r²SCAN predicts that CuO in P63mc has a bulk modulus of 153 GPa.
r²SCAN predicts that In3GaO6 in R3 has a calculated electronic band gap of 2.01 eV.